{"compound": "rocksalt CaSe", "method": "HSE06@PBE", "computed band gap [eV]": 3.09, "measured": "band gap = 3.85 eV (NaCl type, single crystal, 2 K, indirect, X conduction band to Γ valence band)"}